At the HSE level, BaThO₃ (space group Imma) shows a calculated direct band gap of 5.10 eV. According to r²SCAN+U, La₂CoGaO₆ (space group R-3) has a modulus of rigidity (G) of 73 GPa and a modulus of elasticity of 195 GPa. According to anisotropic Eliashberg theory in r²SCAN, Pt₄Zn₅Ge₃ (space group P-42m) has a r2SCAN superconducting critical temperature from the anisotropic Eliashberg equations of 3.5 K. According to r²SCAN+rVV10, Tl₂Mg₃Te₄ (space group Pm) has a ΔH_f of -0.73 eV/atom. At the HSE level, Cs₂Na₄WO₆ (space group P-3m1) shows a calculated VBM–CBM gap of 4.13 eV. At the r²SCAN level, LaCd₂SbO₆ (space group P2₁) shows an electron density-of-states effective mass of 0.31 m_e, a smallest principal value of the conduction-band effective mass tensor of 0.30 m_e, a m*_e along the heaviest axis of 0.34 m_e, an energy separation to the next conduction band at the CBM of 2.87 eV, a m*_DOS,h of 12.04 m_e and a hole effective mass in the lightest direction of 2.57 m_e. According to r²SCAN, Nd₂Ti₃O₉ (space group P-3c1) (remark: 4f levels left out) has a calculated direct band gap of 2.69 eV. According to r²SCAN, harmonic, Li₄TeO₅ (space group P-1) has a r2SCAN frequency of the lowest optical mode at Γ (negative values denote imaginary frequencies) of 83 cm⁻¹, an ω_max(Γ) (r2SCAN, no LO-TO splitting) of 744 cm⁻¹, a softest cell-doubling zone-boundary phonon in r2SCAN (imaginary frequencies given as negative) of -35 cm⁻¹, a largest imaginary phonon frequency (r2SCAN, given as negative, 0 if none) of -35 cm⁻¹ and a highest frequency in the r²SCAN phonon dispersion of 797 cm⁻¹.